LaYRhCu (Amm2) by PET-OMat-S (machine-learned potential) -> isotropic shear modulus μ (Hill approximation) 20.17 GPa, modulus of elasticity (Hill average) 55.13 GPa, Poisson's ratio (Voigt–Reuss–Hill average) 0.366, longitudinal wave speed c_L in a polycrystal 3.658 km s⁻¹, polycrystalline shear wave velocity 1.679 km s⁻¹, Debye temperature (elastic) 198.4 K
ZrNi2Si2 (I4/mmm) by r²SCAN+SOC -> DOS near E_F (about ±0.2 eV) 0.549 states/eV per atom
HgAlTeI (P3m1) by HSE06 -> ΔE_f -0.51 eV per atom
wolframite InTaO4, +6.75% [100]/[010] shear strain by HSE06 -> calculated lowest direct bandgap 5.462 eV
chalcopyrite CuAlS2, ε = +3% along [001], all other strain components zero by HISS -> calculated lowest direct bandgap 3.662 eV [lab value: unstrained CuAlS2 (I-42d): band gap = 3.58 eV (single crystal, A exciton series limit, low temperature, exciton reflectivity)]
TiTeHBr (R3m) by r²SCAN+D3(BJ) -> hole eff. mass (directional harmonic avg.) 0.949 m_0
TaWRu6 (P4/mmm) by r2SCAN -> room-temperature resistivity 13.5 μΩ-cm
ordered In0.5Al0.5O (Pna2_1) by HSE06 -> ΔE_f -2.13 eV per atom
ordered In0.8Al0.2As0.8Sb0.2 (R3m) by PBEsol -> ΔE_f -0.19 eV per atom
B4N3As (P3m1), +2.4% equibiaxial strain in (0001), other strain components zero by r2SCAN (remark: doubtful: the k-mesh, or the interpolation on it, may be too coarse) -> e-ph coupling constant 0.560
MgZr2In3 (P4/mmm) by r²SCAN+D3(BJ)-ATM -> volume 21.8 Å³ per atom
CoNi2Ga (P4/mmm) by r2SCAN -> ΔE_f -0.19 eV per atom
BeS2 (Pa-3) by PBEsol (remark: without LO-TO splitting) -> highest Γ-point phonon frequency 500 1/cm
Hf2GaBi3 (P-4m2) by MS-B86bl -> volume 23.8 Å³ per atom
NaAcPb2Se4 (I4/mmm) by PBEsol -> Debye temperature (elastic) 201.2 K
Mn4Pd4BiSb3 (P-43m) by AM05 -> degree of spin polarisation around E_F 49.34 %, largest atomic spin magnetic moment 3.876 Bohr magnetons
ZrNb3 (Fm-3m) by PBEsol+SOC -> DOS near E_F (about ±0.2 eV) 1.669 states/eV per atom, mean magnitude of the group velocity on the Fermi surface 4.491 10⁵ m/s
CsLiGeF6 (P312) by HSE06 -> calculated band gap E_g 8.49 eV
MoAu3 (P63/mmc) by HSEsol+SOC -> DOS near E_F (about ±0.2 eV) 0.596 states/eV per atom
Ba3AlO4F (I4/mcm) by HSE06 -> calculated band gap E_g 5.48 eV
La2NiZn (Amm2) by PBEsol -> lowest Γ-point phonon frequency excluding acoustic modes (imaginary reported as negative) 49.03 1/cm
MgZnGe2P4 (I-4) by r2SCAN -> lowest Γ-point phonon frequency excluding acoustic modes (imaginary reported as negative) 102.7 1/cm, average high-frequency dielectric constant 9.541, n_avg (long-wavelength limit, mean over directions) 3.089
B2 RuSi by PET-MAD-S 1.6 (machine-learned potential) -> volume 12.4 Å³ per atom
WNb5 (C2/m) by PET-OMat-S (machine-learned potential) -> isotropic shear modulus μ (Hill approximation) 18.71 GPa, modulus of elasticity (Hill average) 54.32 GPa, Poisson's ratio (Voigt–Reuss–Hill average) 0.451, longitudinal wave speed c_L in a polycrystal 4.578 km s⁻¹, polycrystalline shear wave velocity 1.365 km s⁻¹, Debye temperature (elastic) 177.2 K
V2Ir3Ga (P4/mmm) by r2SCAN (remark: without LO-TO splitting) -> highest Γ-point phonon frequency 320 1/cm
Ti2GeN (P6_3/mmc) by SevenNet-l3i5 (machine-learned potential) -> bulk elastic modulus 161 GPa
L12-ordered CoPt3, +2.4% [110]/[001] shear strain by LDA -> DOS near E_F (about ±0.2 eV) 1.359 states/eV per atom, mean magnitude of the group velocity on the Fermi surface 3.294 10⁵ m/s, degree of spin polarisation around E_F -38.26 %, largest atomic spin magnetic moment 1.723 Bohr magnetons, E(ε) − E(0) 3.383 meV per atom, shear component of the stress tensor 3.304 GPa [lab value: unstrained CoPt3 (L1_2 ordered, Pm-3m): ordered moment = 1.64 μB (for Co, bulk, chemically ordered, polarized neutron scattering)]
SnCSi (Imm2) by LDA -> calculated band gap E_g 0.00 eV
VPd7 (I4/mmm) by GFN1-xTB (tight binding) -> lowest Γ-point phonon frequency excluding acoustic modes (imaginary reported as negative) 84.90 1/cm
Sc4TiN4 (I4/m) by OFR2 -> DOS near E_F (about ±0.2 eV) 0.409 states/eV per atom
Ta2Cr (P4/nmm) by PET-OMat-S (machine-learned potential) (remark: without LO-TO splitting) -> highest Γ-point phonon frequency 288 1/cm
La4CuIn3 (Pmm2), +0.5% [010] uniaxial strain by PBEsol -> DOS near E_F (about ±0.2 eV) 1.039 states/eV per atom, E(ε) − E(0) 0.052 meV per atom, uniaxial normal stress (compression negative) 0.131 GPa